First-principles data

RS-DDH gives C₉H₅N in P1̄, no. 2 (remark: doubtful: the k-mesh, or the interpolation on it, may be too coarse) a calculated band gap of 5.46 eV.